Calculations on As₂HgLi₄ (Ima2) with r²SCAN yield a calculated band gap of 0.3 eV.